Simulation summary

Within DFT-HSE06, the (100) surface of ZrCoCu2 in I4/mmm (7.2 Å film) is found to have a calculated energy band gap of 0.0 eV. Within MACE-MPA-0 (machine-learned potential), LaZn3Ge in Fmm2 is found to have a bulk modulus B of 75 GPa.